Simulation summary

At the r2SCAN meta-GGA level, CaMg₂(AsO₄)₂ (R-3, no. 148) shows a net magnetic moment μ of 0.0 μB/atom.
According to HSE06 hybrid DFT, Al2Te4O11 (P21/c) has a theoretical Eg (direct) of 4.17 eV, a theoretical energy gap including spin-orbit interaction of 4.01 eV, a mass density of 5.02 g cm⁻³ and an energy above the lowest-energy combination of other phases of 0 meV per atom.
According to r2SCAN meta-GGA, Ca₅Al₂ (R-3m, no. 166) has a formation enthalpy of -0.2 eV/atom.
At the r2SCAN+rVV10 level, the (116) face of Pd₇InGa₂ (I4/mmm, no. 139) shows a surface energy γ of 1.6 J/m².
At the HSE06 hybrid DFT level, Na₃LiGa₄Si₈O₂₄ (P2, no. 3) shows a net magnetic moment μ of 0.0 μB/atom.
At the r2SCAN, from the optical spectrum level, Cu₁₀In₇ (C2/m, no. 12) shows a plasma frequency of the conduction electrons of 5.40 eV.
At the r2SCAN meta-GGA level, the (131) face of TaNb₂Mo₂ (Cmcm, no. 63) shows a WF of 4.3 eV.
According to HSE06 hybrid DFT, SmGaO₃ (Pnma, no. 62) (remark: 4f levels left out) has a theoretical energy gap of 5.7 eV.